First-principles data

According to r2SCAN+rVV10, trisilylamine adsorbed on bare NiAl(110) (undissociated, 1.08 molecules/nm²) (remark: this method missed its lab check; at best metastable, as a reacted form is lower in r2SCAN+rVV10) has an adsorption energy (negative if bound) of -0.53 eV.
According to r2SCAN+rVV10, NO adsorbate on a fluorinated m-ZrO2(-111) slab, 18.0 F atoms/nm² (undissociated, 0.75 molecules/nm²) (remark: not checked against measurements; the surface is metastable, as it has a lower form) has an adsorption energy (negative if bound) of -0.46 eV.
According to optB88-vdW//rev-vdW-DF2, cyclo[C(CHCH3)CHCHCHCH](ads) on Ir(111) (remark: the same calculation in rev-vdW-DF2 missed its lab check) has an adsorption energy (negative if bound) of -3.48 eV and a formation energy (against CH4(g) and H2(g)) of 4.73 eV.
At the rev-vdW-DF2 level, CH3C(CH3)C(CH3)CH3 on Ru(10-11) (remark: this method missed its lab check) shows an adsorption energy (negative if bound) of -1.48 eV and a formation energy (against CH4(g) and H2(g)) of 3.00 eV.
According to RPBE//rev-vdW-DF2, CH3C(CH2)NCCH2 on Si-terminated CoSi2(111) (remark: the same calculation in rev-vdW-DF2 missed its lab check) has an adsorption energy (negative if bound) of -1.19 eV and a formation energy (against CH4(g), NH3(g) and H2(g)) of 6.85 eV.
According to RPBE-D3//r2SCAN+rVV10, octafluorocyclobutane adsorbed on bare monoclinic HfO2(-111) (undissociated, 0.76 molecules/nm²) (remark: not checked against measurements) has an adsorption energy (negative if bound) of -0.22 eV.
At the RPA+rSE@PBEsol//r2SCAN+rVV10 level, ZrCl4 on amorphous Al2O3 with 7.2 OH/nm² (undissociated, 0.90 molecules/nm²) (remark: not checked against measurements; one small patch, and a learned potential made the glass; the surface is metastable, as it has a lower form; a bond of the surface opens) shows an adsorption energy (negative if bound) of -2.70 eV.
At the HSE06-D3//r2SCAN+rVV10 level, pyrrole adsorbed on bare anatase TiO2(101) (undissociated, 0.86 molecules/nm²) shows an adsorption energy (negative if bound) of -0.94 eV.
According to r2SCAN+rVV10, atomic H adsorbed on fluorinated β-Ga2O3(010), with 2.9 terminal F and 8.7 bridging F per nm² (coverage of 0.73 nm⁻²) (remark: not checked against measurements; a self-trapped state could be lower; the gap nearly closes, so it's sensitive to the cell and method; the surface is metastable, as it has a lower form) has an adsorption energy (negative if bound) of -1.58 eV and an adsorption energy (against half a free H2 molecule) of 0.75 eV.
At the r2SCAN+rVV10 level, BuOH adsorbed on diamond(100)-(2×1), with one H on each dimer atom (undissociated, 0.99 molecules/nm²) (remark: not checked against measurements) shows an adsorption energy (negative if bound) of -0.41 eV.
At the r2SCAN+rVV10 level, SiH2(NEt2)2 adsorbed on bare α-quartz SiO2(0001), closed by siloxane bridges (undissociated, 0.70 molecules/nm²) (remark: not checked against measurements) shows an adsorption energy (negative if bound) of -0.57 eV.
According to RPA@PBEsol//r2SCAN+rVV10, SiMe3(OMe) adsorbed on Si(100)-(2×1), with one OH and one H on each dimer, and every OH on the same side of the row (undissociated, 0.85 molecules/nm²) (remark: not checked against measurements) has an adsorption energy (negative if bound) of -0.57 eV.
At the ωB97M-V//r2SCAN+rVV10 level, atomic Cl adsorbed on Si0.5Ge0.5(100), with OH on each dimer's Si and H on its Ge, on alternate sides of the row (coverage 0.82 per nm²) (remark: not checked against measurements; one random arrangement of the alloy; a bond of the surface opens) shows an adsorption energy (negative if bound) of -2.29 eV and an adsorption energy (against half a free Cl2 molecule) of -1.04 eV.
At the RPBE//rev-vdW-DF2 level, CO adsorbed on the Mo(110) surface precovered with 11.4 × 10^14 O atoms/cm² (lateral cell area: 1.75 nm²) (remark: the same calculation in rev-vdW-DF2 missed its lab check on clean surfaces; the layer rearranges into a higher form than its reference, and a lower one may exist; the layer has a lower arrangement that the search missed) shows an adsorption energy (negative if bound) of -0.49 eV.
According to RPBE//rev-vdW-DF2, TiBr4 on Si-terminated C54 TiSi2(111) with a preadsorbed chlorine density of 10.3 × 10¹⁴ atoms/cm² (lateral cell area: 1.36 nm²) (remark: the same calculation in rev-vdW-DF2 missed its lab check on clean surfaces; the surface itself rearranges; the layer rearranges into a lower form than its reference; it may split as it lands; the layer has a lower arrangement that the search missed; may include a further rebuilding of the surface) has an adsorption energy (negative if bound) of 0.22 eV.
According to rev-vdW-DF2, cyclo[CH2CH2CH2CH2CH2] adsorbed on W(110) (remark: this method missed its lab check) has an adsorption energy (negative if bound) of -0.58 eV and a formation energy (against CH4(g) and H2(g)) of 2.88 eV.
At the ωB97M-V//r2SCAN+rVV10 level, Mo(CO)6 at the β-Si3N4(0001) surface with F and NH densities of 6.0 and 6.0 per nm² (undissociated, 0.67 molecules/nm²) (remark: not checked against measurements) shows an adsorption energy (negative if bound) of -0.56 eV.
At the r2SCAN+rVV10//rev-vdW-DF2 level, Al(acac)Cl2 on the Al/Co-terminated CoAl(110) surface (acac: acetylacetonate) (remark: the same calculation in rev-vdW-DF2 missed its lab check; the slab's lower magnetic state isn't used) shows an adsorption energy (negative if bound) of -2.50 eV and a formation energy (against Al(s), CH4(g), H2O(g), HCl(g) and H2(g)) of -0.93 eV.
At the vdW-DF2 level, trimethyl(pyrrolidino)silane adsorbed on bare TiN(100) (undissociated, 0.86 molecules/nm²) (remark: the same calculation in r2SCAN+rVV10 missed its lab check) shows an adsorption energy (negative if bound) of -0.76 eV.
At the ωB97M-V//r2SCAN+rVV10 level, Ta(NtBu)(NEt2)3 adsorbed on amorphous InGaZnO4 with 6.9 OH per nm² (coverage 0.43 per nm², intact) (remark: not checked against measurements; one small patch, and a learned potential made the glass; the surface is metastable, as it has a lower form; a bond of the surface opens) shows an adsorption energy (negative if bound) of -1.79 eV.
According to r2SCAN+rVV10//rev-vdW-DF2, adsorbed SiCl2F2 on the Ni-terminated (100) surface of δ-Ni2Si (axis convention b < a < c) (remark: the same calculation in rev-vdW-DF2 missed its lab check) has an adsorption energy (negative if bound) of -0.96 eV and a formation energy (against HF(g), SiH4(g), HCl(g) and H2(g)) of -5.38 eV.
At the RPBE//rev-vdW-DF2 level, adsorbed NiF2 on Ni–Si-terminated NiSi(010) (lattice constants ordered b < a < c) (remark: the same calculation in rev-vdW-DF2 missed its lab check; some starts fell apart, so it may be short-lived) shows an adsorption energy (negative if bound) of -2.33 eV and a formation energy (against Ni(s), HF(g) and H2(g)) of -0.28 eV.
According to RPBE//rev-vdW-DF2, OCHNCO adsorbed on Cu(111) (remark: the same calculation in rev-vdW-DF2 missed its lab check) has an adsorption energy (negative if bound) of 0.24 eV and a formation energy (against H2O(g), CH4(g), NH3(g) and H2(g)) of 5.61 eV.
At the rev-vdW-DF2//r2SCAN+rVV10 level, atomic N adsorbed on Ge(100)-(2×1), with one H on each dimer atom (coverage 0.78 per nm²) (remark: not checked against measurements; at best metastable, as a reacted form is lower in r2SCAN+rVV10; a bond of the surface opens) shows an adsorption energy (negative if bound) of -3.60 eV and an adsorption energy (against half a free N2 molecule) of 1.56 eV.